Q: What does r2SCAN meta-GGA give for B6Cr2Fe21 [No. 225]?
A: The magnetic moment at the Cr site is -3.02 μB and the magnetic moment at the B site is -0.20 μB.

Q: What does r2SCAN meta-GGA give for BiGaPd2Zr2 [No. 122]?
A: The volume is 21.1 Å³/atom.

Q: What does r2SCAN meta-GGA give for Fe2AsTe3 [Pm]?
A: The C11 is 160 GPa, the C12 is 53.9 GPa, the C13 is 37.9 GPa, the C22 is 131 GPa, the C23 is 21.1 GPa and the C33 is 223 GPa.

Task: estimate the r2SCAN meta-GGA result for Na4Tb3BiS8 [R-3m].
Answer: volume 23.1 Å³/atom

Q: What does r2SCAN meta-GGA give for In2Mg4N [No. 141]?
A: The color coordinate L* is 80, the a* is -3, the colour coordinate b* is -6 and the CIE 1976 a,b chroma is 6.

Task: estimate the r2SCAN meta-GGA result for Cr3P [No. 82].
Answer: C16 18.8 GPa

Task: estimate the HSE06 hybrid DFT result for AsClHg2 [No. 51].
Answer: calculated band gap Eg 1.01 eV

Q: What does r²SCAN+U give for anapaite (Ca2Fe(PO4)2·4H2O)?
A: The 3d orbital population per Fe atom (occupied states) is 6.2, the mean energy of the filled iron 3d states measured from the valence band edge is -2.98 eV, the 1s orbital population per H atom (occupied states) is 0.4, the mean energy of the filled hydrogen 1s states measured from the valence band edge is -8.47 eV, the 3p orbital population per P atom (occupied states) is 1.0 and the mean energy of the filled phosphorus 3p states measured from the valence band edge is -6.16 eV.

Task: estimate the r²SCAN shifted to the HSE06 gap + spin-orbit coupling result for rubidium tribromoplumbate [No. 62].
Answer: E_onset (direct absorption, α = 1/μm) 3.23 eV, calculated absorption edge offset above Eg 0.13 eV, E_onset (direct absorption, α = 10/μm) 3.75 eV, α_dir(589 nm) 0.00 per μm and photovoltaic efficiency limit of a 0.5 μm film from direct optical transitions 2.5 %

Task: estimate the r2SCAN meta-GGA result for Co5Pt6W [No. 65].
Answer: magnetic moment per atom 0.25 μB per atom

Task: estimate the r²SCAN+rVV10 result for Bi2Cl9Fr3 [No. 164].
Answer: me* (∥ ab) 0.55 m_0 and me*[001] 1.1 m_0

Q: What does r2SCAN meta-GGA give for CuNbPtZn [No. 216]?
A: The real part ε1 of the complex permittivity for 633 nm light is -4.6 and the imaginary part of the dielectric function at 633 nm is 25.

Task: estimate the r2SCAN meta-GGA result for As2Sc3 [No. 62].
Answer: plasma energy 1.79 eV, rms Fermi velocity ⟨v_F²⟩^(1/2) 2.07 ×10⁵ m/s, bulk resistivity × electron mean free path 33.5 ×10⁻¹⁶ Ω m², ħω_p,min 1.09 eV, maximum plasma energy ħω_p 2.56 eV and product of bulk resistivity and mean free path (ρ0λ) along the optimal axis 17.1 ×10⁻¹⁶ Ω m²

Task: estimate the r²SCAN+rVV10 result for C2H6GaI3Se [P21/c].
Answer: formation energy -0.30 eV atom⁻¹

Q: What does r2SCAN meta-GGA give for Ca2MgPt3Si4 [No. 115]?
A: The N_3d(EF) of Ca in states/(eV·Ca atom) is 0.32, the N_5d(EF) of Pt in states/(eV·Pt atom) is 0.27 and the N_3p(EF) of Si in states/(eV·Si atom) is 0.46.

Task: estimate the r²SCAN+rVV10 result for AlAs2In [No. 160].
Answer: average QTAIM charge of In 0.83 e, average QTAIM charge of Al 2.04 e and average QTAIM charge of As -1.44 e

Q: What does r2SCAN meta-GGA give for Au8CaMg2 [No. 12]?
A: The ε2 at 3 eV excluding the intraband (Drude) term is 6.3 and the ε2 at 5 eV excluding the intraband (Drude) term is 4.8.

Task: estimate the r2SCAN meta-GGA result for Ba2Ge3Pd4Sn [No. 115].
Answer: 5p orbital population per Ba atom (occupied states) 6.0, Ba 5p-band center vs. EF (occupied states) -13.30 eV, 4d orbital population per Pd atom (occupied states) 9.3, Pd 4d-band center vs. EF (occupied states) -3.26 eV, 5s orbital population per Sn atom (occupied states) 1.5 and Sn 5s-band center vs. EF (occupied states) -7.21 eV

Task: estimate the r²SCAN shifted to the HSE06 gap result for BiO8RbS2 [No. 148].
Answer: E_onset (direct absorption, α = 1/μm) 6.08 eV, calculated absorption edge offset above Eg 0.07 eV, E_onset (direct absorption, α = 10/μm) 6.08 eV, α_dir(589 nm) 0.00 per μm and photovoltaic efficiency limit of a 0.5 μm film from direct optical transitions 0.0 %

Q: What does r2SCAN meta-GGA give for Al5GaIr6 [No. 65]?
A: The principal component of the electric field gradient at the gallium site is -0.09 ×10²¹ V/m², the EFG asymmetry parameter η at the Ga site is 0.07, the Ga quadrupolar coupling constant CQ (absolute value) is 0.361 MHz and the highest ν_NQR(Ga) is 0.181 MHz.

Task: estimate the r2SCAN meta-GGA result for CIrLa8Pt2 [No. 10].
Answer: N(EF) including spin-orbit coupling 0.96 per eV per atom and cohesive energy with SOC 5.19 eV atom⁻¹

Task: estimate the r2SCAN meta-GGA result for B2CCa2Ru2 [No. 12].
Answer: principal component of the electric field gradient at the carbon site -2.59 ×10²¹ V/m² and EFG asymmetry parameter η at the C site 0.58

Q: What does r²SCAN+rVV10 give for LaAcS4 [Cm]?
A: The volume is 26.9 Å³/atom.

Task: estimate the r2SCAN meta-GGA result for Mg5Pd3 [No. 189].
Answer: ε2 at 0.5 eV excluding the intraband (Drude) term 50, ε2 at 0.75 eV excluding the intraband (Drude) term 27, ε2 at 1 eV excluding the intraband (Drude) term 27, ε2 at 1.25 eV excluding the intraband (Drude) term 24, ε2 at 1.5 eV excluding the intraband (Drude) term 13 and ε2 at 2 eV excluding the intraband (Drude) term 9.8